Simulation summary

With DFT-r2SCAN, we obtain for tetragonal ScGeSb (P4/nmm, no. 129) a cell volume per atom of 21.4 Å^3/atom. With optB88-vdW, we obtain for tetragonal AlMgY₂ (P4/mmm, no. 123) a density of electronic states g(E) within roughly 0.2 eV on either side of the Fermi level of 0.683 states/eV per atom and a ⟨vF⟩ of 2.909 10⁵ m/s.